- IrRhP4 in Pc: WC (remark: doubtful: it includes the strain energy of another functional's geometry) excess enthalpy over a mechanical mixture of P21/c RhP2 and P21/c IrP2 -0.907 meV/atom